First-principles data

Within PBEsol, ordered Sn0.5Ge0.5 [P63/mmc] is found to have a DOS within ~0.4 eV of EF of 0.081 states/eV per atom.